Calculated properties

| compound | space group | case | theory | surface energy σ [J/m2] |
|---|---|---|---|---|
| V3W (001) surface | Cmcm | 8.5 Å film | PBEsol | 2.91 |